Computed values

r2SCAN+rVV10 on rev-vdW-DF2 geometries predicts that an ordered monolayer of the carboxylic acid C12H22O2 (R-COOH → RCOO* + ½ H2, R = undec-10-enyl) on adsorbate-free Cu(111) surface (5.21 molecules per nm², 2 per cell) (remark: this kind of calculation missed its lab check; such changes were mostly too negative) has a change in work function on coating of -0.71 eV.